Simulation summary

RhTi2Te4 in No. 12 was studied in DFT-r2SCAN, where its largest site-resolved magnetic moment equals 0.72 μ_B, its J_s equals 0.00 T, its magnitude of the spin polarisation of the Fermi-level density of states equals 0.00 % and its energy by which FM order is favored over the best competing order equals -21 meV per magnetic atom.

Ag2Cd7S8 in P-4m2 was studied in r2SCAN+rVV10, where its net magnetization equals 0.00 μB per atom.

Rb2PtSe2 in No. 71 was studied in r2SCAN+rVV10, where its theoretical density equals 6.04 g cm⁻³, its formation energy ΔE_cp relative to the most competing phases equals -93 meV/atom and its cohesive energy of the solid equals 3.68 eV atom⁻¹.

the Rb3BiS3(201) surface in No. 198 was studied in DFT-r2SCAN, where its specific surface energy equals 0.26 J/m².

TlZn6Be6AuS14 in No. 146 was studied in r2SCANh, where its mean atomic volume equals 17.9 A^3/atom.

Within r2SCAN+rVV10, ordered Cd0.5Zn0.5O in No. 33 is found to have a net magnetization of 0.00 μB per atom.

Within DFT-r2SCAN, ordered Sn0.0625Ge0.5625Si0.375 in No. 216 is found to have a compression modulus of 78 GPa.

Within DFT-r2SCAN, MnPt4 in C2/m is found to have a formation energy per atom of -0.40 eV atom⁻¹.

Within DFT-r2SCAN, the (10-10) surface of MnAuS2 in P63/mmc is found to have a WF of 5.55 eV.

Pd4Pt4BiS in No. 139 was studied in DFT-r2SCAN, where its net magnetization equals 0.00 μB per atom.

Ti4Au2SiC2 in No. 194 was studied in DFT-r2SCAN, where its formation energy per atom equals -0.75 eV atom⁻¹.

CaGeO3 perovskite in Pnma was studied in r2SCANh, where its calculated minimum vertical gap between the valence and conduction bands equals 3.89 eV, its theoretical density equals 5.21 g cm⁻³ and its formation energy ΔE_cp relative to the most competing phases equals 64 meV/atom. Measurements on it find a density of 5.17 g/cm³ (perovskite).

the AgZnAl(10-13) surface in No. 164 was studied in DFT-r2SCAN, where its WF equals 4.35 eV.

Within DFT-r2SCAN, Dy2Ru2GaSi3 in Amm2 is found to have a theoretical density of 7.94 g cm⁻³, a formation energy ΔE_cp relative to the most competing phases of 19 meV/atom and a N(E_F) of 0.33 per eV per atom.

Within DFT-HSE06, K3VO4 (potassium orthovanadate) in No. 62 is found to have a calculated VBM–CBM gap of 5.66 eV.

Within DFT-HSE06, Cs3VO3(O2) in No. 19 is found to have a calculated minimum vertical gap between the valence and conduction bands of 4.87 eV and a calculated E_g^SOC of 4.84 eV.